DFT results

Ca2MgTeS2 in Immm was studied in r²SCAN+D3(BJ), where its E$_{f}$ equals -1.96 eV per atom. Within DFT-HSE06, ZrCd in P4/nmm (remark: doubtful: it includes the strain energy of another functional's geometry) is found to have an E$_{f}$ of -0.13 eV per atom. Within DFT (LDA), trigonal Tl$_{2}$Po in P3 is found to have an E$_{f}$ of -0.16 eV per atom. tetragonal La$_{4}$Ag$_{2}$O in I4/mmm was studied in DFT-HSE06 (remark: doubtful: it includes the strain energy of another functional's geometry), where its E$_{f}$ equals -0.93 eV per atom. Within optB86b-vdW, Na2PtI6 in R-3 (remark: doubtful: it includes the strain energy of another functional's geometry) is found to have an E$_{f}$ of -0.98 eV per atom. trigonal Ti$_{3}$MoAl$_{2}$ in P$\bar{3}$m1 was studied in r²SCAN+rVV10, where its E$_{f}$ equals -0.42 eV per atom. Within SevenNet-0 (machine-learned potential), rhombohedral SnTe$_{2}$ in R$\bar{3}$m (remark: doubtful: it includes the strain energy of another functional's geometry) is found to have an E$_{f}$ of -0.17 eV per atom. VWCr2 in Fm-3m was studied in DFT-PBEsol, where its E$_{f}$ equals -0.06 eV per atom. triclinic SbAlTe$_{3}$ in P$\bar{1}$ was studied in DFT-PBEsol, where its E$_{f}$ equals -0.14 eV per atom. monoclinic Hf$_{4}$Pt$_{2}$NiPdGe$_{4}$ in Cm was studied in DFT-HSE06, where its E$_{f}$ equals -1.01 eV per atom. Within LAK, monoclinic Ca$_{2}$Y$_{4}$HfTiP$_{8}$ in C2/m (remark: doubtful: it includes the strain energy of another functional's geometry) is found to have an E$_{f}$ of -1.45 eV per atom. Within vdW-DF, MoMnIrSi in F-43m (remark: doubtful: it includes the strain energy of another functional's geometry) is found to have an E$_{f}$ of -0.30 eV per atom. Within r²SCAN+SOC, monoclinic Ta$_{2}$Nb$_{4}$CN$_{5}$ in C2/m is found to have an E$_{f}$ of -1.19 eV per atom. Within SOGGA, Hg2SeTe in R3m is found to have an E$_{f}$ of -0.14 eV per atom. As measured, Al2O3 (hexagonal, R-3c) has a formation enthalpy of -3.472 eV/atom (298.15 K). Within SCAN+rVV10, Al2O3 in Pbcn (remark: doubtful: it includes the strain energy of another functional's geometry) is found to have an E$_{f}$ of -3.37 eV per atom. orthorhombic CoCuInBi in Pmn2$_{1}$ was studied in DFT-HSE06, where its E$_{f}$ equals 0.30 eV per atom.